Computed values

We ran r2SCAN on hexagonal tantalum nitride (TaN) (P-62m) and found that its bulk resistivity at room temperature is 11.5 μΩ·cm. Measurements on it find a resistivity of 128 μΩ cm (ε).
When tetragonal LiPd2Cd (P4/mmm) is calculated with r2SCAN, the bulk resistivity at room temperature is 4.1 μΩ·cm.
We ran r2SCAN on hexagonal LaAu2 (P6/mmm) and found that its bulk resistivity at room temperature is 32.2 μΩ·cm.
We ran PBEsol on orthorhombic Zr3CON (Imm2) and found that its bulk resistivity at room temperature is 15.9 μΩ·cm.
We ran r2SCAN on hexagonal SrPdSb (P6_3/mmc) and found that its bulk resistivity at room temperature is 32.4 μΩ·cm.
When tetragonal ScNbH4 (P4/mmm) is calculated with PBEsol, the bulk resistivity at room temperature is 21.5 μΩ·cm.
We ran PBEsol on rhombohedral NaSc3Bi2Te2 (R-3m) and found that its bulk resistivity at room temperature is 44.0 μΩ·cm.
When PtAlO2 (R-3m) is calculated with r2SCAN, the bulk resistivity at room temperature is 4.8 μΩ·cm.
When CaPtSi3 (I4mm) is calculated with r2SCAN, the bulk resistivity at room temperature is 23.6 μΩ·cm.
We ran PBEsol on Th3CdN (Pm-3m) and found that its bulk resistivity at room temperature is 17.3 μΩ·cm.
We ran r2SCAN on trigonal K2SrCu (P-3m1) and found that its bulk resistivity at room temperature is 7.1 μΩ·cm.
We ran PBEsol on cubic ScNbOs2 (Fm-3m) and found that its bulk resistivity at room temperature is 5.4 μΩ·cm.
When La3SnN (Pm-3m) is calculated with PBEsol, the bulk resistivity at room temperature is 39.8 μΩ·cm.
We ran PBEsol on tetragonal LaAc2Bi3Te2 (I4/mmm) and found that its bulk resistivity at room temperature is 30.5 μΩ·cm.
When HfZrN2 (R-3m) is calculated with PBEsol, the bulk resistivity at room temperature is 12.7 μΩ·cm.
When tetragonal TcOsAl2 (P4/mmm) is calculated with r2SCAN, the bulk resistivity at room temperature is 22.9 μΩ·cm.
We ran PBEsol on SrZnSi2 (Cmcm) and found that its bulk resistivity at room temperature is 31.2 μΩ·cm.
When Ti2SiAsTe2 (P-4m2) is calculated with r2SCAN, the bulk resistivity at room temperature is 19.1 μΩ·cm.
We ran r2SCAN on Th2BeAl2Si (Imm2) and found that its bulk resistivity at room temperature is 22.1 μΩ·cm.
We ran PBEsol on tetragonal LaNi2GeP (I4mm) and found that its bulk resistivity at room temperature is 22.5 μΩ·cm.
When cubic lanthanum polonide (LaPo) (Fm-3m) is calculated with r2SCAN, the bulk resistivity at room temperature is 42.2 μΩ·cm.
When hexagonal Li3B2 (P6_3/mmc) is calculated with r2SCAN, the bulk resistivity at room temperature is 12.2 μΩ·cm.
We ran PBEsol on ζ′-Au5Sn and found that its bulk resistivity at room temperature is 13.0 μΩ·cm.
We ran r2SCAN on CaZnSi (P63/mmc) and found that its bulk resistivity at room temperature is 79.8 μΩ·cm.
When tetragonal ScVGeH (I4/mmm) is calculated with r2SCAN, the bulk resistivity at room temperature is 22.5 μΩ·cm.
We ran PBEsol on tetragonal ScTi2N3 (I4/mmm) and found that its bulk resistivity at room temperature is 22.1 μΩ·cm.
We ran PBEsol on LuY2Al (P4/mmm) and found that its bulk resistivity at room temperature is 46.3 μΩ·cm.
We ran PBEsol on hexagonal SrPt3Al2 (P6/mmm) and found that its bulk resistivity at room temperature is 10.6 μΩ·cm.
When cubic Na3Ir4As4 (I-43m) is calculated with r2SCAN, the bulk resistivity at room temperature is 54.8 μΩ·cm.
We ran r2SCAN on HfBeSi (P63/mmc) and found that its bulk resistivity at room temperature is 13.1 μΩ·cm.
When tetragonal Pt5InP (P4/mmm) is calculated with PBEsol, the bulk resistivity at room temperature is 15.9 μΩ·cm.
When tetragonal TiCuSiAs (P4/nmm) is calculated with r2SCAN, the bulk resistivity at room temperature is 23.7 μΩ·cm.